Simulation summary

Compound  Symmetry  Theory  Result
IrLa  P6$_{3}$/mmc  r²SCAN  field gradient Vzz (Ir) -44.4 ×10²¹ V/m²; field gradient's asymmetry (Ir) 0.00
YPt3Ga2  P6/mmm  r²SCAN  field gradient Vzz (Pt) 8.05 ×10²¹ V/m²; field gradient's asymmetry (Pt) 0.59
AuZn3Ga  P21  r²SCAN  field gradient Vzz (Au) 11.2 ×10²¹ V/m²; field gradient's asymmetry (Au) 0.69; quadrupole coupling size (Au) 148 MHz; highest NQR line (Au) 79.4 MHz
Al$_{3}$PtBa  I4mm  r²SCAN  field gradient Vzz (Pt) -3.92 ×10²¹ V/m²; field gradient's asymmetry (Pt) 0.00
IrP$_{4}$  P2$_{1}$/c  r²SCAN  field gradient Vzz (Ir) 13.7 ×10²¹ V/m²; field gradient's asymmetry (Ir) 0.60; quadrupole coupling size (Ir) 270 MHz; highest NQR line (Ir) 143 MHz
Al$_{2}$Ir$_{2}$NiZr$_{3}$Mg  Amm2  r²SCAN  field gradient Vzz (Ir) 37.8 ×10²¹ V/m²; field gradient's asymmetry (Ir) 0.26; quadrupole coupling size (Ir) 745 MHz; highest NQR line (Ir) 377 MHz
Sn$_{2}$PtMg$_{2}$  P$\bar{1}$  r²SCAN  field gradient Vzz (Pt) -12.5 ×10²¹ V/m²; field gradient's asymmetry (Pt) 0.48
Rb4CuAuAs2  C2/m  r²SCAN+rVV10  field gradient Vzz (Au) -53.0 ×10²¹ V/m²; field gradient's asymmetry (Au) 0.04; quadrupole coupling size (Au) 701 MHz; highest NQR line (Au) 350 MHz
SrInIrO6  P-31c  r²SCAN  field gradient Vzz (Ir) 5.44 ×10²¹ V/m²; field gradient's asymmetry (Ir) 0.00; quadrupole coupling size (Ir) 107 MHz; highest NQR line (Ir) 53.6 MHz
SrHgOSe  P63mc  r²SCAN  field gradient Vzz (Hg) -20.8 ×10²¹ V/m²; field gradient's asymmetry (Hg) 0.00
Ir$_{2}$Ru$_{3}$Nb$_{3}$  Pmmm  r²SCAN  field gradient Vzz (Ir) 3.59 ×10²¹ V/m²; field gradient's asymmetry (Ir) 0.71; quadrupole coupling size (Ir) 70.9 MHz; highest NQR line (Ir) 38.3 MHz
HgCs$_{4}$P$_{2}$S$_{8}$  P$\bar{1}$  r²SCAN+rVV10  field gradient Vzz (Hg) -71.4 ×10²¹ V/m²; field gradient's asymmetry (Hg) 0.22; quadrupole coupling size (Hg) 669 MHz; highest NQR line (Hg) 337 MHz
Ir$_{2}$Mg$_{4}$La  P4$_{2}$/mnm  r²SCAN  field gradient Vzz (Ir) -22.6 ×10²¹ V/m²; field gradient's asymmetry (Ir) 0.12; quadrupole coupling size (Ir) 445 MHz; highest NQR line (Ir) 223 MHz
AuSc4SeS2  P2/m  r²SCAN  field gradient Vzz (Au) -23.2 ×10²¹ V/m²; field gradient's asymmetry (Au) 0.65; quadrupole coupling size (Au) 307 MHz; highest NQR line (Au) 164 MHz
Y4AuAsTe2  P2/m  r²SCAN+rVV10  field gradient Vzz (Au) -20.4 ×10²¹ V/m²; field gradient's asymmetry (Au) 0.76; quadrupole coupling size (Au) 270 MHz; highest NQR line (Au) 147 MHz
AuIrB  Fddd  r²SCAN  field gradient Vzz (Ir) 5.32 ×10²¹ V/m²; field gradient's asymmetry (Ir) 0.33; quadrupole coupling size (Ir) 105 MHz; highest NQR line (Ir) 53.4 MHz; field gradient Vzz (Au) 20.2 ×10²¹ V/m²; field gradient's asymmetry (Au) 0.61
Au$_{2}$PtPdBa$_{6}$  R3  r²SCAN  field gradient Vzz (Pt) -0.59 ×10²¹ V/m²; field gradient's asymmetry (Pt) 0.00
PtIr2(NH3)10Cl10  C2/m  r²SCAN+rVV10  field gradient Vzz (Ir) 11.2 ×10²¹ V/m²; field gradient's asymmetry (Ir) 0.04; quadrupole coupling size (Ir) 221 MHz; highest NQR line (Ir) 111 MHz
Au$_{2}$Ni$_{15}$La$_{2}$  R$\bar{3}$m  r²SCAN  field gradient Vzz (Au) 15.8 ×10²¹ V/m²; field gradient's asymmetry (Au) 0.00
Zn$_{2}$Pt$_{2}$Ti$_{3}$  Cmmm  r²SCAN  field gradient Vzz (Pt) -9.48 ×10²¹ V/m²; field gradient's asymmetry (Pt) 0.72
SnPtY$_{2}$  P2$_{1}$/m  r²SCAN  field gradient Vzz (Pt) 35.0 ×10²¹ V/m²; field gradient's asymmetry (Pt) 0.20
AuCo$_{6}$P$_{4}$  P$\bar{6}$m2  r²SCAN  field gradient Vzz (Au) 5.54 ×10²¹ V/m²; field gradient's asymmetry (Au) 0.02; quadrupole coupling size (Au) 73.3 MHz; highest NQR line (Au) 36.6 MHz
Sc3PtAuIn3  P-6  r²SCAN  field gradient Vzz (Au) 13.2 ×10²¹ V/m²; field gradient's asymmetry (Au) 0.00; quadrupole coupling size (Au) 174 MHz; highest NQR line (Au) 87.1 MHz
Ga$_{2}$AuMg$_{3}$YGd$_{2}$  Amm2  r²SCAN  field gradient Vzz (Au) 4.61 ×10²¹ V/m²; field gradient's asymmetry (Au) 0.16; quadrupole coupling size (Au) 60.9 MHz; highest NQR line (Au) 30.6 MHz
Lu3Ir2Hg  P4/mmm  r²SCAN  field gradient Vzz (Ir) -2.10 ×10²¹ V/m²; field gradient's asymmetry (Ir) 0.00; quadrupole coupling size (Ir) 41.4 MHz; highest NQR line (Ir) 20.7 MHz; field gradient Vzz (Hg) 3.56 ×10²¹ V/m²; field gradient's asymmetry (Hg) 0.00
Au$_{2}$CuPt  P4/mmm  r²SCAN  field gradient Vzz (Au) 10.3 ×10²¹ V/m²; field gradient's asymmetry (Au) 0.74; quadrupole coupling size (Au) 136 MHz; highest NQR line (Au) 74.3 MHz
ZnAu$_{2}$RhBa$_{8}$  P2/m  r²SCAN  field gradient Vzz (Rh) -0.93 ×10²¹ V/m²; field gradient's asymmetry (Rh) 0.87; field gradient Vzz (Au) 3.81 ×10²¹ V/m²; field gradient's asymmetry (Au) 0.90; quadrupole coupling size (Au) 50.4 MHz; highest NQR line (Au) 28.4 MHz
AuCu$_{5}$Pd$_{4}$  P4/mmm  r²SCAN  field gradient Vzz (Au) -6.82 ×10²¹ V/m²; field gradient's asymmetry (Au) 0.00; quadrupole coupling size (Au) 90.1 MHz; highest NQR line (Au) 45.1 MHz
AuBiAgSe$_{3}$  P2$_{1}$/m  r²SCAN+rVV10  field gradient Vzz (Au) -28.3 ×10²¹ V/m²; field gradient's asymmetry (Au) 0.75; quadrupole coupling size (Au) 375 MHz; highest NQR line (Au) 204 MHz
OsScSr$_{2}$O$_{6}$  P2$_{1}$/c  r²SCAN  field gradient Vzz (Os) 0.81 ×10²¹ V/m²; field gradient's asymmetry (Os) 0.46; quadrupole coupling size (Os) 16.8 MHz; highest NQR line (Os) 8.70 MHz
Pt$_{2}$Rh$_{3}$B$_{2}$  C2/m  r²SCAN  field gradient Vzz (Pt) -6.49 ×10²¹ V/m²; field gradient's asymmetry (Pt) 0.28
Nb3Fe8Pt  P3m1  r²SCAN  field gradient Vzz (Pt) -0.44 ×10²¹ V/m²; field gradient's asymmetry (Pt) 0.00